{"formula": "sodium aluminum chromium oxide (NaAlCrO5)", "sg": "P21, no. 4", "case": "without spin polarization", "xc": "r2SCAN+U", "theoretical minimum direct band gap [eV]": 2.57}
{"formula": "NaHF(BF4)", "sg": "Cc, no. 9", "xc": "HSE06 hybrid DFT", "theoretical minimum direct band gap [eV]": 10.22}